Calculated properties

formula, symmetry, method, calculated E_gap [eV]
CaPaMo2O8, I-4, HSE06, 1.39
Cu2AsSe2S, "Cmc2_1, orthorhombic", HSE06, 0.00
C10H13BrN2O4, "P2_1, monoclinic", HSE06, 3.12
RuIr3O8, "Immm, orthorhombic", HSE06, 0.00